Calculated properties

HSE06-D3(BJ)//r2SCAN+rVV10 with a ωB97M-V cluster correction gives the reaction O-SiH2(NHtBu)* + H2O2 → O-SiH(NHtBu)(OH)* + H2O (oxidant's insertion; following O-H* + SiH2(NHtBu)2 → O-SiH2(NHtBu)* + tBuNH2; the grafted Si is bonded to one O of the surface) on α-cristobalite SiO2(101) with 4.9 single silanols per nm² (1.63 nm² cell) (remark: not checked against measurements) a binding energy of the reactant to the surface (negative if bound) of -0.73 eV, an overall reaction energy ΔE (isolated reactants → isolated products) of -4.80 eV, an energy of reaction with all products still adsorbed, relative to the isolated reactants of -5.53 eV and a volatile by-product desorption energy of 0.74 eV.
RPBE//r2SCAN+rVV10 gives the reaction GeH4(g) → GeH3* + H* (dissociative adsorption) at two top atoms that face each other across a trough (bare Si and bare Si) on Si(110) with H termination away from the reaction site (1.25 nm² cell) (remark: not checked against measurements) an E_ads of the unreacted molecule (negative = bound) of 0.25 eV and a reaction energy from separated reactants to product of -1.97 eV.
HSE06-D3(BJ)//r2SCAN+rVV10 predicts that the etch step (*N)SiF3 + CF4(g) → *N(CF3) + SiF4(g) (CF4 breaking the last Si-N back bond; once the site has reacted with 2 HF; the site also has a dative bond) on β-Si3N4(0001) with surface densities of 6.0 NH2/nm² and 6.0 NH/nm² (1.50 nm² cell) (remark: not checked against measurements; the reference surface relaxed to a lower form) has an adsorption energy E_ads prior to reaction, with negative values for exothermic adsorption of -0.14 eV and an overall reaction energy, separated reactants to separated products of -0.06 eV.
RPBE//r2SCAN+rVV10 predicts that the reaction OH* + N2H4 → NHNH2* + H2O (surface group's replacement) on hydroxylated hexagonal La2O3(0001) surface with 10.0 OH/nm² (1.20 nm² cell) (remark: not checked against measurements) has an E_ads of the unreacted molecule (negative = bound) of -0.09 eV, a reaction energy ΔE, separated reactants → separated products of 1.03 eV, a reaction energy from separated reactants to separated products, best site found of 0.93 eV, an E(adsorbed products) − E(separated reactants), before desorption of 0.91 eV and an energy of desorption of the gaseous product of 0.12 eV.
RPBE//r2SCAN+rVV10 predicts that the reaction GeH3SiH3(g) + H* → GeH3* + SiH4(g) (exchange with a surface group; the molecule's Ge atom gives one of its own H atoms to the leaving group, and takes the surface's) at a surface Ge atom on Ge(001)-(2×1)-H surface (2.56 nm² cell) (remark: not checked against measurements) has an E_ads of the unreacted molecule (negative = bound) of 0.37 eV, a reaction energy ΔE, separated reactants → separated products of -0.22 eV, an E(adsorbed products) − E(separated reactants), before desorption of -0.04 eV and an energy of desorption of the gaseous product of -0.18 eV.
HSE06-D3(BJ)//r2SCAN+rVV10 predicts that the ligand transfer F* + Si(CH3)4 → CH3* + SiF(CH3)3, which hands CH3 to a top Hf atom (originally bonded to 6 F) on amorphous HfOF2 (1.39 nm² cell) (remark: not checked against measurements; one site of one small amorphous model) has an adsorption energy E_ads prior to reaction, with negative values for exothermic adsorption of -0.86 eV, an overall reaction energy, separated reactants to separated products of 0.70 eV, an energy of the adsorbed products relative to the separated reactants, before desorption of -0.05 eV and a ΔE_des of the gaseous product of 0.75 eV.
HSE06-D3(BJ)//r2SCAN+rVV10 gives the reaction C2H4(g) → C2H4* (addition to dangling bonds; one C atom bonds to each site) at the two atoms of one dimer (bare C and bare C) on diamond(001)-2×1 with the rest of the surface covered by H (1.01 nm² cell) (remark: not checked against measurements) an E_ads of the unreacted molecule (negative = bound) of -0.23 eV and a reaction energy from separated reactants to product of -3.39 eV.
r2SCAN+rVV10 predicts that the reaction O-H* + SnMe(NMe2)3 → O-SnMe(NMe2)2* + HNMe2 (first ligand exchange) on amorphous InGaZnO4 with 6.9 × 10¹⁴ OH groups/cm² (1.16 nm² cell) (remark: not checked against measurements; one patch of a glass that a learned potential made) has a binding energy of the reactant to the surface (negative if bound) of -1.82 eV, an overall reaction energy ΔE (isolated reactants → isolated products) of -2.16 eV, an energy of reaction with all products still adsorbed, relative to the isolated reactants of -3.07 eV and a volatile by-product desorption energy of 0.91 eV.